[r2SCAN] (110) PrSiP3 surface (Pna21, orthorhombic), terminated by Pr over P, Pr, SiP, SiP2, P, Si, 4 P, P and PrP2: surface energy = 0.67 J/m²
[r2SCAN] (10-14) ScLiS2 surface (R-3m, rhombohedral), terminated by ScLiS2 over ScLiS2: surface energy = 0.51 J/m²